Relaxed structures from a DFT study of interstitial O at the threading edge (a-type) dislocation in AlN (P63mc)

They can include metastable forms and reference structures, such as a clean host or a free molecule. Learned potentials proposed many of the starting structures, and made any amorphous part.

The defect in the perfect supercell (Al336N336O, charge -1, net moment 1 μB), relaxed in r2SCAN:
673
Lattice="17.088 -18.8346 0 20.1949 18.8346 0 0 0 9.9566" pbc="T T T"
Al 17.135 -17.014 0.003
Al 31.021 1.821 0.004
Al 17.087 15.195 0.001
N 17.12 -17.022 1.897
N 15.544 -14.34 1.869
N 18.649 -14.341 1.884
N 21.753 -14.347 1.885
N 10.87 -11.653 1.882
N 13.981 -11.654 1.88
N 17.091 -11.653 1.882
N 20.198 -11.655 1.884
N 23.303 -11.658 1.885
N 9.319 -8.965 1.884
N 12.427 -8.965 1.883
N 15.535 -8.964 1.883
N 18.643 -8.965 1.884
N 21.749 -8.967 1.885
N 24.854 -8.969 1.885
N 7.768 -6.277 1.884
N 10.875 -6.276 1.884
N 13.981 -6.275 1.885
N 17.088 -6.275 1.885
N 20.194 -6.276 1.885
N 23.3 -6.278 1.884
N 26.405 -6.28 1.883
N 29.511 -6.285 1.882
N 6.217 -3.588 1.883
N 9.323 -3.586 1.885
N 12.428 -3.586 1.885
N 15.534 -3.585 1.885
N 18.64 -3.586 1.885
N 21.745 -3.587 1.885
N 24.851 -3.588 1.883
N 27.956 -3.59 1.88
N 31.064 -3.601 1.869
N 1.567 -0.893 1.869
N 4.668 -0.896 1.882
N 7.772 -0.896 1.884
N 10.876 -0.896 1.885
N 13.981 -0.896 1.886
N 17.087 -0.896 1.886
N 20.192 -0.896 1.885
N 23.296 -0.897 1.884
N 26.4 -0.897 1.882
N 29.501 -0.893 1.869
N 32.61 -0.904 1.881
N 35.742 -0.904 1.881
N 3.119 1.797 1.884
N 6.22 1.795 1.884
N 9.324 1.794 1.885
N 12.429 1.794 1.886
N 15.534 1.794 1.886
N 18.639 1.794 1.886
N 21.744 1.794 1.885
N 24.848 1.795 1.884
N 27.949 1.796 1.884
N 31.036 1.812 1.898
N 34.176 1.808 1.881
N 7.769 4.485 1.885
N 10.875 4.484 1.886
N 13.981 4.484 1.886
N 17.087 4.484 1.886
N 20.193 4.484 1.885
N 23.299 4.484 1.885
N 26.403 4.486 1.885
N 29.507 4.493 1.884
N 32.613 4.494 1.87
N 9.32 7.174 1.885
N 12.426 7.173 1.885
N 15.533 7.173 1.885
N 18.641 7.173 1.885
N 21.747 7.173 1.885
N 24.853 7.175 1.885
N 27.958 7.179 1.884
N 10.872 9.862 1.884
N 13.978 9.86 1.884
N 17.087 9.861 1.885
N 20.196 9.86 1.884
N 23.303 9.863 1.884
N 26.408 9.867 1.884
N 15.53 12.546 1.883
N 18.644 12.546 1.883
N 21.752 12.55 1.881
N 24.857 12.555 1.883
N 17.087 15.212 1.896
N 20.199 15.234 1.869
N 23.306 15.245 1.879
Al 13.981 -15.235 2.448
Al 31.057 -1.8 2.447
Al 34.176 -1.805 2.437
Al 32.611 0.903 2.437
Al 35.739 0.903 2.437
Al 20.207 17.035 2.447
Al 17.091 -15.24 2.479
Al 20.195 -15.247 2.473
Al 12.426 -12.555 2.467
Al 15.535 -12.555 2.467
Al 18.642 -12.554 2.474
Al 21.748 -12.556 2.474
Al 10.873 -9.864 2.472
Al 13.981 -9.865 2.472
Al 17.088 -9.864 2.473
Al 20.195 -9.864 2.474
Al 23.301 -9.866 2.474
Al 26.407 -9.867 2.474
Al 9.321 -7.174 2.473
Al 12.427 -7.174 2.474
Al 15.534 -7.174 2.474
Al 18.641 -7.174 2.474
Al 21.747 -7.174 2.474
Al 24.854 -7.175 2.474
Al 27.96 -7.176 2.472
Al 4.661 -4.484 2.471
Al 7.768 -4.484 2.473
Al 10.874 -4.484 2.474
Al 13.981 -4.483 2.474
Al 17.087 -4.483 2.475
Al 20.194 -4.484 2.474
Al 23.3 -4.484 2.474
Al 26.407 -4.485 2.471
Al 29.514 -4.486 2.467
Al 3.109 -1.793 2.467
Al 6.215 -1.794 2.472
Al 9.322 -1.793 2.474
Al 12.428 -1.793 2.475
Al 15.534 -1.793 2.475
Al 18.64 -1.793 2.475
Al 21.746 -1.793 2.474
Al 24.852 -1.794 2.473
Al 27.959 -1.793 2.467
Al 1.561 0.897 2.479
Al 4.663 0.897 2.474
Al 7.768 0.897 2.474
Al 10.875 0.897 2.475
Al 13.981 0.898 2.475
Al 17.087 0.898 2.475
Al 20.193 0.898 2.475
Al 23.299 0.897 2.474
Al 26.405 0.897 2.474
Al 29.507 0.897 2.479
Al 6.214 3.588 2.474
Al 9.32 3.588 2.475
Al 12.427 3.588 2.475
Al 15.534 3.588 2.475
Al 18.641 3.588 2.475
Al 21.747 3.588 2.475
Al 24.854 3.588 2.474
Al 27.961 3.588 2.473
Al 31.065 3.595 2.479
Al 7.766 6.278 2.474
Al 10.873 6.278 2.475
Al 13.98 6.279 2.475
Al 17.087 6.279 2.475
Al 20.194 6.278 2.475
Al 23.302 6.278 2.474
Al 26.408 6.278 2.474
Al 29.514 6.281 2.474
Al 12.426 8.968 2.474
Al 15.534 8.969 2.474
Al 18.641 8.969 2.474
Al 21.749 8.968 2.474
Al 24.856 8.968 2.474
Al 27.962 8.97 2.474
Al 13.979 11.657 2.473
Al 17.087 11.659 2.473
Al 20.196 11.657 2.473
Al 23.303 11.658 2.472
Al 26.409 11.66 2.473
Al 15.53 14.344 2.478
Al 18.645 14.345 2.478
Al 21.749 14.348 2.467
N 13.981 -15.209 4.329
N 31.034 -1.813 4.328
N 34.175 -1.799 4.329
N 32.616 0.9 4.328
N 35.734 0.9 4.329
N 20.229 17.021 4.327
N 17.088 -15.242 4.377
N 20.196 -15.246 4.373
N 18.643 -12.553 4.373
N 21.749 -12.555 4.374
N 12.425 -12.544 4.367
N 15.537 -12.544 4.367
N 10.873 -9.86 4.372
N 13.981 -9.858 4.371
N 17.089 -9.859 4.372
N 20.195 -9.863 4.374
N 23.301 -9.866 4.374
N 26.406 -9.868 4.374
N 9.322 -7.172 4.373
N 12.428 -7.171 4.373
N 15.535 -7.171 4.373
N 18.641 -7.172 4.374
N 21.746 -7.174 4.374
N 24.852 -7.177 4.373
N 27.957 -7.18 4.372
N 4.667 -4.487 4.37
N 7.771 -4.484 4.373
N 10.876 -4.482 4.374
N 13.981 -4.482 4.374
N 17.087 -4.482 4.374
N 20.193 -4.483 4.374
N 23.297 -4.485 4.373
N 26.401 -4.488 4.371
N 29.505 -4.493 4.366
N 3.119 -1.797 4.366
N 6.22 -1.794 4.372
N 9.324 -1.793 4.374
N 12.429 -1.792 4.375
N 15.534 -1.792 4.375
N 18.639 -1.793 4.375
N 21.744 -1.793 4.374
N 24.847 -1.795 4.372
N 27.949 -1.797 4.366
N 1.557 0.895 4.377
N 4.664 0.897 4.373
N 7.77 0.898 4.374
N 10.876 0.898 4.375
N 13.981 0.898 4.375
N 17.087 0.898 4.375
N 20.192 0.897 4.375
N 23.298 0.897 4.374
N 26.403 0.897 4.373
N 29.511 0.894 4.377
N 6.215 3.588 4.374
N 9.322 3.588 4.375
N 12.428 3.588 4.375
N 15.534 3.588 4.375
N 18.64 3.588 4.375
N 21.746 3.588 4.375
N 24.853 3.588 4.374
N 27.96 3.588 4.373
N 31.069 3.592 4.377
N 7.767 6.278 4.374
N 10.874 6.277 4.375
N 13.98 6.277 4.375
N 17.087 6.277 4.375
N 20.194 6.277 4.374
N 23.301 6.278 4.374
N 26.407 6.278 4.373
N 29.514 6.281 4.373
N 12.426 8.966 4.374
N 15.534 8.967 4.374
N 18.641 8.967 4.374
N 21.749 8.967 4.374
N 24.856 8.967 4.373
N 27.962 8.97 4.373
N 13.978 11.656 4.373
N 17.087 11.658 4.373
N 20.196 11.656 4.373
N 23.306 11.655 4.372
N 26.411 11.659 4.373
N 15.53 14.348 4.376
N 18.645 14.348 4.376
N 21.758 14.342 4.366
Al 32.603 -0.907 4.895
Al 35.749 -0.908 4.896
Al 34.175 1.814 4.895
Al 17.071 -17.05 4.967
Al 18.637 -14.352 4.965
Al 21.746 -14.351 4.963
Al 15.531 -14.345 4.957
Al 10.873 -11.657 4.96
Al 13.981 -11.657 4.957
Al 17.088 -11.657 4.96
Al 20.194 -11.66 4.963
Al 23.3 -11.66 4.963
Al 9.32 -8.967 4.962
Al 12.427 -8.967 4.961
Al 15.534 -8.967 4.962
Al 18.641 -8.967 4.963
Al 21.747 -8.969 4.963
Al 24.854 -8.97 4.963
Al 7.767 -6.278 4.962
Al 10.874 -6.277 4.963
Al 13.981 -6.277 4.963
Al 17.088 -6.277 4.963
Al 20.194 -6.277 4.963
Al 23.3 -6.278 4.963
Al 26.407 -6.279 4.961
Al 29.513 -6.28 4.96
Al 6.215 -3.587 4.961
Al 9.321 -3.587 4.963
Al 12.428 -3.587 4.964
Al 15.534 -3.586 4.964
Al 18.64 -3.587 4.964
Al 21.747 -3.587 4.963
Al 24.853 -3.588 4.962
Al 27.959 -3.589 4.957
Al 31.062 -3.587 4.956
Al 1.557 -0.902 4.956
Al 4.663 -0.897 4.96
Al 7.769 -0.896 4.963
Al 10.875 -0.896 4.964
Al 13.981 -0.896 4.964
Al 17.087 -0.896 4.964
Al 20.193 -0.896 4.964
Al 23.299 -0.896 4.963
Al 26.405 -0.898 4.96
Al 29.512 -0.902 4.956
Al 3.103 1.792 4.964
Al 6.213 1.794 4.963
Al 9.321 1.794 4.964
Al 12.427 1.795 4.964
Al 15.534 1.795 4.965
Al 18.641 1.795 4.964
Al 21.747 1.794 4.964
Al 24.855 1.794 4.963
Al 27.965 1.792 4.965
Al 31.085 1.784 4.967
Al 7.766 4.484 4.964
Al 10.873 4.485 4.964
Al 13.981 4.485 4.964
Al 17.087 4.486 4.964
Al 20.194 4.485 4.964
Al 23.302 4.484 4.964
Al 26.41 4.483 4.963
Al 29.519 4.482 4.965
Al 32.625 4.489 4.957
Al 9.319 7.174 4.964
Al 12.427 7.175 4.964
Al 15.534 7.176 4.964
Al 18.641 7.176 4.964
Al 21.748 7.175 4.963
Al 24.856 7.174 4.963
Al 27.963 7.175 4.963
Al 10.872 9.864 4.963
Al 13.98 9.867 4.963
Al 17.087 9.869 4.963
Al 20.194 9.867 4.963
Al 23.303 9.864 4.962
Al 26.409 9.865 4.962
Al 15.534 12.561 4.964
Al 18.641 12.561 4.964
Al 21.75 12.555 4.96
Al 24.856 12.556 4.961
Al 20.201 15.248 4.956
Al 23.304 15.246 4.957
Al 17.088 15.267 4.967
N 32.503 -0.964 6.736
N 35.849 -0.965 6.736
N 34.175 1.928 6.737
N 17.072 -17.051 6.867
N 15.545 -14.32 6.856
N 18.643 -14.349 6.862
N 21.75 -14.349 6.863
N 20.196 -11.657 6.862
N 23.302 -11.659 6.863
N 10.868 -11.648 6.86
N 13.981 -11.647 6.858
N 17.094 -11.647 6.86
N 9.319 -8.964 6.862
N 12.427 -8.963 6.861
N 15.536 -8.962 6.862
N 18.643 -8.963 6.862
N 21.748 -8.968 6.863
N 24.853 -8.97 6.863
N 7.769 -6.277 6.862
N 10.875 -6.275 6.863
N 13.981 -6.274 6.863
N 17.088 -6.275 6.863
N 20.194 -6.276 6.863
N 23.299 -6.279 6.863
N 26.403 -6.282 6.861
N 29.507 -6.29 6.86
N 6.22 -3.588 6.861
N 9.323 -3.586 6.863
N 12.429 -3.585 6.863
N 15.534 -3.585 6.864
N 18.64 -3.586 6.864
N 21.745 -3.587 6.863
N 24.848 -3.589 6.862
N 27.95 -3.594 6.858
N 31.047 -3.613 6.855
N 1.587 -0.902 6.855
N 4.674 -0.897 6.86
N 7.774 -0.896 6.862
N 10.877 -0.896 6.864
N 13.982 -0.895 6.864
N 17.087 -0.896 6.864
N 20.191 -0.896 6.864
N 23.295 -0.896 6.863
N 26.394 -0.897 6.86
N 29.482 -0.903 6.856
N 3.109 1.795 6.862
N 6.217 1.795 6.862
N 9.323 1.794 6.863
N 12.428 1.794 6.864
N 15.534 1.794 6.864
N 18.64 1.794 6.864
N 21.745 1.794 6.863
N 24.851 1.794 6.862
N 27.959 1.794 6.862
N 31.085 1.784 6.867
N 7.768 4.484 6.863
N 10.874 4.484 6.864
N 13.981 4.484 6.864
N 17.087 4.484 6.864
N 20.193 4.484 6.864
N 23.299 4.484 6.863
N 26.406 4.485 6.863
N 29.513 4.486 6.862
N 32.611 4.515 6.856
N 9.32 7.173 6.863
N 12.427 7.173 6.863
N 15.534 7.173 6.864
N 18.64 7.174 6.863
N 21.747 7.173 6.863
N 24.854 7.174 6.863
N 27.96 7.177 6.862
N 10.871 9.861 6.862
N 13.979 9.863 6.862
N 17.087 9.864 6.863
N 20.195 9.863 6.862
N 23.304 9.861 6.862
N 26.409 9.865 6.862
N 21.755 12.545 6.859
N 15.533 12.555 6.862
N 18.641 12.555 6.862
N 24.859 12.553 6.861
N 20.216 15.221 6.855
N 23.313 15.241 6.858
N 17.087 15.268 6.866
Al 17.078 -15.259 7.444
Al 13.981 -15.213 7.43
Al 18.639 -12.558 7.449
Al 12.423 -12.544 7.448
Al 15.538 -12.544 7.448
Al 13.981 -9.861 7.45
Al 4.664 -4.487 7.449
Al 26.404 -4.487 7.45
Al 29.506 -4.494 7.448
Al 3.12 -1.797 7.448
Al 27.948 -1.797 7.448
Al 31.038 -1.811 7.428
Al 1.539 0.894 7.444
Al 4.658 0.897 7.449
Al 26.41 0.897 7.449
Al 29.529 0.894 7.444
Al 31.078 3.576 7.445
Al 29.517 6.277 7.449
Al 13.981 11.662 7.449
Al 20.194 11.662 7.449
Al 21.758 14.34 7.448
Al 15.539 14.365 7.444
Al 18.636 14.365 7.443
Al 20.226 17.023 7.428
Al 20.191 -15.249 7.451
Al 21.747 -12.557 7.452
Al 10.872 -9.861 7.451
Al 17.089 -9.861 7.451
Al 20.194 -9.866 7.452
Al 23.3 -9.866 7.452
Al 26.407 -9.867 7.452
Al 9.321 -7.173 7.452
Al 12.427 -7.173 7.452
Al 15.534 -7.173 7.452
Al 18.641 -7.173 7.452
Al 21.747 -7.175 7.452
Al 24.853 -7.176 7.452
Al 27.958 -7.179 7.451
Al 7.769 -4.484 7.452
Al 10.875 -4.483 7.452
Al 13.981 -4.483 7.453
Al 17.087 -4.483 7.453
Al 20.194 -4.483 7.453
Al 23.299 -4.485 7.452
Al 6.219 -1.794 7.451
Al 9.323 -1.793 7.452
Al 12.428 -1.793 7.453
Al 15.534 -1.793 7.453
Al 18.64 -1.793 7.453
Al 21.745 -1.793 7.453
Al 24.849 -1.794 7.451
Al 34.176 -1.712 7.459
Al 7.767 0.897 7.452
Al 10.874 0.898 7.453
Al 13.981 0.898 7.454
Al 17.087 0.898 7.454
Al 20.194 0.898 7.453
Al 23.301 0.897 7.452
Al 32.687 0.857 7.465
Al 35.663 0.855 7.463
Al 6.212 3.587 7.452
Al 9.32 3.588 7.453
Al 12.427 3.588 7.453
Al 15.534 3.588 7.454
Al 18.641 3.588 7.453
Al 21.748 3.588 7.453
Al 24.856 3.587 7.452
Al 27.965 3.586 7.451
Al 7.766 6.277 7.453
Al 10.873 6.278 7.453
Al 13.981 6.279 7.453
Al 17.087 6.279 7.453
Al 20.194 6.279 7.453
Al 23.302 6.278 7.452
Al 26.41 6.277 7.452
Al 12.427 8.969 7.452
Al 15.534 8.97 7.452
Al 18.641 8.97 7.452
Al 21.748 8.969 7.451
Al 24.856 8.967 7.452
Al 27.962 8.969 7.451
Al 17.087 11.664 7.451
Al 23.305 11.655 7.451
Al 26.41 11.659 7.451
O 34.175 0.002 8.039
N 13.981 -15.238 9.338
N 17.104 -15.228 9.346
N 12.426 -12.546 9.348
N 15.536 -12.546 9.348
N 18.646 -12.546 9.35
N 13.981 -9.859 9.35
N 4.666 -4.487 9.35
N 26.402 -4.487 9.35
N 29.506 -4.491 9.347
N 3.118 -1.797 9.347
N 27.95 -1.797 9.347
N 31.06 -1.798 9.337
N 1.579 0.902 9.346
N 4.672 0.897 9.35
N 26.396 0.896 9.35
N 29.489 0.901 9.346
N 31.052 3.607 9.346
N 29.51 6.288 9.349
N 13.974 11.65 9.349
N 20.2 11.65 9.349
N 15.525 14.328 9.345
N 18.649 14.328 9.345
N 21.757 14.343 9.347
N 20.203 17.037 9.337
N 20.202 -15.242 9.352
N 21.75 -12.554 9.352
N 10.873 -9.859 9.351
N 17.089 -9.859 9.351
N 20.196 -9.861 9.351
N 23.301 -9.865 9.352
N 26.406 -9.868 9.352
N 9.322 -7.172 9.351
N 12.428 -7.171 9.352
N 15.535 -7.171 9.352
N 18.641 -7.171 9.352
N 21.747 -7.174 9.352
N 24.852 -7.177 9.352
N 27.957 -7.18 9.351
N 7.771 -4.484 9.351
N 10.876 -4.482 9.352
N 13.981 -4.482 9.352
N 17.087 -4.482 9.353
N 20.193 -4.483 9.352
N 23.297 -4.485 9.352
N 34.176 -1.876 9.442
N 6.221 -1.795 9.351
N 9.324 -1.793 9.352
N 12.429 -1.792 9.353
N 15.534 -1.792 9.353
N 18.639 -1.793 9.353
N 21.744 -1.794 9.352
N 24.847 -1.795 9.351
N 7.772 0.897 9.352
N 10.876 0.897 9.353
N 13.981 0.897 9.353
N 17.087 0.897 9.353
N 20.192 0.897 9.353
N 23.295 0.897 9.352
N 32.545 0.941 9.444
N 35.805 0.94 9.444
N 6.217 3.589 9.352
N 9.322 3.588 9.353
N 12.428 3.587 9.353
N 15.534 3.587 9.353
N 18.64 3.587 9.353
N 21.745 3.587 9.353
N 24.851 3.588 9.352
N 27.954 3.592 9.352
N 7.768 6.278 9.352
N 10.873 6.277 9.353
N 13.98 6.276 9.353
N 17.087 6.277 9.353
N 20.194 6.277 9.353
N 23.3 6.277 9.352
N 26.406 6.28 9.352
N 12.424 8.965 9.352
N 15.533 8.965 9.352
N 18.641 8.965 9.352
N 21.75 8.965 9.351
N 24.856 8.968 9.352
N 27.961 8.973 9.351
N 17.087 11.652 9.352
N 23.306 11.656 9.35
N 26.411 11.66 9.351
Al 15.538 -14.351 9.927
Al 18.647 -14.341 9.939
Al 21.75 -14.349 9.941
Al 10.873 -11.657 9.939
Al 13.981 -11.658 9.937
Al 17.088 -11.657 9.939
Al 20.196 -11.656 9.941
Al 23.301 -11.659 9.942
Al 9.32 -8.967 9.941
Al 12.427 -8.967 9.94
Al 15.534 -8.967 9.94
Al 18.641 -8.967 9.941
Al 21.748 -8.968 9.941
Al 24.854 -8.969 9.941
Al 7.767 -6.277 9.941
Al 10.874 -6.277 9.941
Al 13.981 -6.277 9.941
Al 17.088 -6.277 9.942
Al 20.194 -6.277 9.942
Al 23.3 -6.278 9.941
Al 26.407 -6.279 9.94
Al 29.513 -6.28 9.939
Al 6.215 -3.587 9.94
Al 9.321 -3.587 9.941
Al 12.428 -3.587 9.942
Al 15.534 -3.586 9.942
Al 18.64 -3.587 9.942
Al 21.747 -3.587 9.942
Al 24.853 -3.588 9.94
Al 27.96 -3.588 9.937
Al 31.071 -3.59 9.926
Al 1.555 -0.893 9.927
Al 4.663 -0.897 9.939
Al 7.769 -0.896 9.941
Al 10.875 -0.896 9.942
Al 13.981 -0.896 9.943
Al 17.087 -0.896 9.943
Al 20.193 -0.896 9.942
Al 23.299 -0.897 9.941
Al 26.405 -0.897 9.939
Al 29.513 -0.893 9.927
Al 32.624 -0.894 9.939
Al 35.727 -0.894 9.939
Al 3.118 1.794 9.939
Al 6.217 1.794 9.941
Al 9.322 1.794 9.942
Al 12.428 1.794 9.943
Al 15.534 1.795 9.943
Al 18.64 1.794 9.943
Al 21.746 1.794 9.942
Al 24.851 1.794 9.941
Al 27.95 1.794 9.939
Al 34.175 1.789 9.938
Al 7.767 4.484 9.942
Al 10.874 4.484 9.942
Al 13.981 4.485 9.943
Al 17.087 4.485 9.943
Al 20.194 4.485 9.942
Al 23.301 4.484 9.942
Al 26.406 4.486 9.941
Al 29.509 4.494 9.939
Al 32.618 4.483 9.927
Al 9.32 7.174 9.942
Al 12.426 7.174 9.942
Al 15.534 7.175 9.942
Al 18.641 7.175 9.942
Al 21.748 7.174 9.942
Al 24.855 7.175 9.941
Al 27.96 7.178 9.94
Al 10.872 9.864 9.941
Al 13.979 9.863 9.941
Al 17.087 9.864 9.941
Al 20.196 9.863 9.94
Al 23.302 9.865 9.941
Al 26.408 9.867 9.941
Al 15.529 12.548 9.938
Al 18.646 12.548 9.938
Al 21.75 12.555 9.938
Al 24.856 12.556 9.94
Al 20.193 15.244 9.926
Al 23.303 15.247 9.936
